First-principles data

compound	symmetry	theory	shear modulus [GPa]	Young's modulus [GPa]
Mg2PtAuSnSb	R3m, No. 160	PBEsol	33	87
HfCuSi2	P4/nmm	PBEsol	94	233
Ca2VO3	P-3m1, No. 164	r²SCAN+U	93	227
monoclinic WO3	P21/c	r²SCAN	52	107